Calculated properties

* CsMn$_{4}$AsS$_{3}$ (space group No. 107): r2SCAN meta-GGA maximum local magnetic moment 3.99 μ_B, magnetization 0.00 T, magnitude of the spin polarisation of the Fermi-level density of states 0.0 %, ferromagnetic stabilization energy relative to the lowest competing magnetic order -350 meV per magnetic atom
* CsTlCd$_{3}$Te$_{4}$ (space group No. 46): r2SCAN+rVV10 ΔE$_{f}$ -0.63 eV per atom
* SmPd5Ge (space group P4/mmm): GGA-PBE D$_{calc}$ 10.22 g/cm3, E$_{compound}$ − E$_{competing}$ phases -10 meV atom⁻¹, DOS(E$_{F}$) 0.15 per eV per atom
* CuHgTeI (space group Pmma): r2SCAN+rVV10 magnetization M 0.00 μB/atom